formula  symmetry  method  volume [Å³ per atom]
orthorhombic SnSi4C  Imm2, no. 44  r2SCAN meta-GGA  18.5